Computed values

Within optB88-vdW//rev-vdW-DF2, SiHCl<sub>3</sub> adsorbate on tetragonal MoSi<sub>2</sub>(112) (Si termination) precovered with (CH<sub>3</sub>)<sub>3</sub>CN at 2.4 nm⁻² (in-plane cell area 1.65 nm²) (remark: the same calculation in rev-vdW-DF2 missed its lab check on clean surfaces) is found to have an adsorption energy E<sub>ads</sub> (negative = bound) of -0.51 eV. CO<sub>2</sub> adsorbed on fluorinated bixbyite Y<sub>2</sub>O<sub>3</sub>(111) with 3.1 bridging F per nm² (undissociated, 0.52 molecules/nm²) was studied in rev-vdW-DF2//r2SCAN+rVV10 (remark: not checked against measurements), where its adsorption energy (negative if bound) equals -1.04 eV. AlH(CH3)2 adsorbed on Al-terminated RuAl(100) precovered with 1.9 chd per nm² (1.61 nm² cell, chd: 1,3-cyclohexadiene) was studied in r2SCAN+rVV10//rev-vdW-DF2 (remark: the same calculation in rev-vdW-DF2 missed its lab check on clean surfaces), where its adsorption energy E<sub>ads</sub> (negative = bound) equals -2.33 eV. NH<sub>3</sub> on Rh(100) was studied in RPBE//rev-vdW-DF2 (remark: the same calculation in rev-vdW-DF2 missed its lab check), where its adsorption energy E<sub>ads</sub> (negative = bound) equals -0.64 eV. Within r2SCAN+rVV10//rev-vdW-DF2, Ir(EtCp)(chd) adsorbed on Ir(211) precovered with 7.7 O per nm² (1.82 nm² cell, chd: 1,3-cyclohexadiene) (remark: the same calculation in rev-vdW-DF2 missed its lab check on clean surfaces; an adsorbate's ring lies on the surface, and has nearly left its metal) is found to have an adsorption energy E<sub>ads</sub> (negative = bound) of -3.32 eV and a ΔE<sub>ads</sub> relative to the clean surface (positive = weaker adsorption) of 2.36 eV. Within RPBE-D3//r2SCAN+rVV10, CHF<sub>3</sub>-adsorbed hydroxylated m-HfO<sub>2</sub> (001) surface, 7.6 bridging OH groups/nm² (undissociated, 0.95 molecules/nm²) (remark: not checked against measurements) is found to have an adsorption energy (negative if bound) of -0.25 eV. NH<sub>2</sub> on the fully Ge–H terminated Ge(111) surface (undissociated, 0.80 molecules/nm²) was studied in r2SCAN+rVV10 (remark: not checked against measurements; at best metastable, as a reacted form is lower in r2SCAN+rVV10; a bond of the surface opens), where its adsorption energy (negative if bound) equals -0.80 eV. Within optB88-vdW//rev-vdW-DF2, AlH3(N(CH3)3) adsorbed on Mo(110) precovered with 2.9 (CH3)3CN per nm² (1.75 nm² cell) (remark: the same calculation in rev-vdW-DF2 missed its lab check on clean surfaces; it may split as it lands) is found to have an adsorption energy E<sub>ads</sub> (negative = bound) of -2.61 eV. Within r2SCAN+rVV10, SiMe3(NHSiMe3) adsorbed on GaN(0001), with OH on three in four of the top Ga atoms and H2O on the rest (undissociated, 0.95 molecules/nm²) (remark: not checked against measurements; the slab has an unscreened polarization field; the surface is metastable, as it has a lower form) is found to have an adsorption energy (negative if bound) of -0.63 eV. 2,2,6,6-tetramethyl-3,5-heptanedione (enol) adsorbed on hydroxylated anatase TiO2(001), with 4.7 terminal OH per nm² (coverage 0.39 per nm², intact) was studied in HSE06-D3//r2SCAN+rVV10 (remark: not checked against measurements; the real surface's reconstruction is left out), where its adsorption energy (negative if bound) equals -1.19 eV. hexafluorobutadiene on a clean Pd(111) surface (undissociated, 0.95 molecules/nm²) was studied in vdW-DF2 (remark: the same calculation in r2SCAN+rVV10 missed its lab check), where its adsorption energy (negative if bound) equals -0.98 eV. Within r2SCAN+rVV10//rev-vdW-DF2, HI adsorbed on Ti<sub>5</sub>Si<sub>3</sub>(0001) exposing both Si and Ti atoms (remark: the same calculation in rev-vdW-DF2 missed its lab check; run without spin, with rev-vdW-DF2's change with spin added; the program warned about an electronic state; some starts fell apart, so it may be short-lived) is found to have an adsorption energy E<sub>ads</sub> (negative = bound) of -0.87 eV. adsorbed atomic I on Al/Rh-terminated, (110)-oriented RhAl predosed with Cl to a coverage of 6.9 × 10¹⁴ atoms/cm² (in-plane cell area 1.01 nm²) was studied in rev-vdW-DF2 (remark: this method missed its lab check on clean surfaces), where its adsorption energy E<sub>ads</sub> (negative = bound) equals -2.42 eV and its ΔE<sub>ads</sub> relative to the clean surface (positive = weaker adsorption) equals 0.71 eV. Within r2SCAN+rVV10, H<sub>2</sub>O<sub>2</sub>-adsorbed hydroxylated bixbyite In<sub>2</sub>O<sub>3</sub> (111) surface, 3.4 bridging OH groups/nm² (undissociated, 0.56 molecules/nm²) (remark: not checked against measurements) is found to have an adsorption energy (negative if bound) of -1.52 eV. TiI4(ads) on bare monoclinic-phase ZrO2(-111) (adsorbed as the whole molecule, 0.75 per square nanometre) was studied in r2SCAN+rVV10 (remark: not checked against measurements; at best metastable, as a reacted form is lower in r2SCAN+rVV10), where its adsorption energy (negative if bound) equals -3.21 eV. Within optB88-vdW//rev-vdW-DF2, Sc(Me-amd)Cp2 adsorbed on Al/Sc-terminated Al3Sc(111) precovered with 10.3 Sc per nm² (2.03 nm² cell, Me-amd: N,N'-dimethylacetamidinate) (remark: the same calculation in rev-vdW-DF2 missed its lab check on clean surfaces; the program warned about an electronic state; an adsorbate's ring lies on the surface, and has nearly left its metal; an adsorbed state may be short-lived; it may split as it lands) is found to have an adsorption energy E<sub>ads</sub> (negative = bound) of -4.25 eV. Within RPBE-D3//r2SCAN+rVV10, Hf(NEtMe)4 adsorbed on a free monolayer of WS2 (coverage 0.72 per nm², intact) (remark: not checked against measurements) is found to have an adsorption energy (negative if bound) of -1.00 eV. Within r2SCAN+rVV10, BCl<sub>3</sub> adsorbed on β-Si<sub>3</sub>N<sub>4</sub>(0001) carrying 6.0 Cl atoms and 6.0 NH groups per square nanometre (undissociated, 0.67 molecules/nm²) (remark: not checked against measurements) is found to have an adsorption energy (negative if bound) of -0.28 eV. CO<sub>2</sub> adsorbed on the Al/Cu-terminated (101) surface of θ-CuAl<sub>2</sub> was studied in rev-vdW-DF2 (remark: this method missed its lab check), where its adsorption energy E<sub>ads</sub> (negative = bound) equals -0.74 eV and its E<sub>form</sub> (ref. H<sub>2</sub>O(g), CH<sub>4</sub>(g), H<sub>2</sub>(g)) equals 1.24 eV. Within vdW-DF2, HBr adsorbed on the clean Au(111) surface (undissociated, 0.86 molecules/nm²) (remark: the same calculation in r2SCAN+rVV10 missed its lab check; the real surface's reconstruction is left out) is found to have an adsorption energy (negative if bound) of -0.21 eV. Within RPBE-D3//r2SCAN+rVV10, WF<sub>6</sub>/a-Al<sub>2</sub>O<sub>3</sub>, clean amorphous surface (undissociated, 0.90 molecules/nm²) (remark: not checked against measurements; partly dissociated, with a bond stretched by over 18%; one small patch, and a learned potential made the glass; at best metastable, as a reacted form is lower in r2SCAN+rVV10) is found to have an adsorption energy (negative if bound) of -1.71 eV. Within optB88-vdW//rev-vdW-DF2, C<sub>2</sub>H<sub>2</sub> on a C54 TiSi<sub>2</sub>(131) surface terminated by both Si and Ti atoms (indexed with a < b < c) (remark: the same calculation in rev-vdW-DF2 missed its lab check) is found to have an adsorption energy E<sub>ads</sub> (negative = bound) of -2.84 eV and an E<sub>form</sub> using CH<sub>4</sub> gas and H<sub>2</sub> gas as references of 1.59 eV. Within RPBE-D3//r2SCAN+rVV10, acetylacetone (enol) adsorbed on fluorinated rutile GeO2(110), with 5.6 terminal F and 5.6 bridging F per nm² (undissociated, 0.93 molecules/nm²) (remark: not checked against measurements; the gap nearly closes, so it's sensitive to the cell and method; depends on the slab's thickness) is found to have an adsorption energy (negative if bound) of -0.55 eV. Within ωB97M-V//r2SCAN+rVV10, adsorbed GeH<sub>4</sub> on 4H-SiC(0001):H with every surface Si site bearing one H (undissociated, 1.02 molecules/nm²) (remark: not checked against measurements) is found to have an adsorption energy (negative if bound) of -0.18 eV.